At the HSE06 ΔSCF on r²SCAN+rVV10 geometries level, a surface Hf atom (bonded to 7 O; 2.0 Å below the adsorbate-free surface's top heavy atom) beside intact adsorbed Hf(NMe2)4 on hydroxylated monoclinic HfO2(-111), with 2.3 terminal OH, 2.3 bridging OH and 2.3 H2O per nm² (coverage 0.76 per nm²) (remark: its lab check passed, but had no case like this; at best metastable, as a reacted form is lower; a bond of the surface opens; less sure for a transition metal in a compound) shows a XPS chemical shift of Hf 4f7/2 from the substrate component of 0.27 eV.